First-principles data

[DFT (r2SCAN)] ZnHfN2 in P3m1, No. 156: cell volume per atom = 12.1 Å³ per atom
[DFT (r2SCAN)] Co13Pt3 in P-6m2, interstitial S: binding energy of a single interstitial S atom = -1.15 eV, relaxation volume Ω_rel of an interstitial sulfur atom = 16.5 Å3, net cell magnetic moment change ΔM for one added S atom = -0.53 μ_B
[DFT (r2SCAN)] Ni13Ir3(111) slab in Amm2, No. 38, slab: large: adsorption energy of OH calculated with the r²SCAN functional = -0.75 eV
[r2SCAN+rVV10] Co3Pd5 in P4/mmm, No. 123: crystal density = 10.96 g/cc, formation energy ΔE_cp relative to the most competing phases = 22 meV atom⁻¹, cohesive energy of the solid = 4.65 eV per atom, N(E_F) = 0.75 per eV per atom
[DFT (r2SCAN)] Ti2CH in R-3m, No. 166: total magnetic moment per atom = 0.00 Bohr magnetons per atom
[r2SCAN+rVV10] Na2SrI4(201) slab in Cmmm, No. 65: γ_surf = 0.22 J/m^2
[DFT (r2SCAN)] Ta4WSi3 in I4/mcm, No. 140: bulk elastic modulus = 240 GPa
[DFT (r2SCAN)] MnCu3Si8P12 in P1, No. 1: E_form = -0.25 eV per atom
[r2SCAN+rVV10] Lu3Pd4(11-20) slab in R-3, No. 148: workfunction = 4.05 eV
[hybrid DFT (HSE06)] BeCdGe2P4 in I-4: calculated electronic band gap = 1.72 eV
[r2SCAN+rVV10] Sc4SbTe4 in C2/m, No. 12: E_form = -1.37 eV per atom
[HSE06, as a correction to r2SCAN+rVV10] AuPO4 in C2/c, (11-1) surface: HSE06-calculated ionization energy (IE) = 8.99 eV, HSE06 electron affinity of the most stable surface = 5.33 eV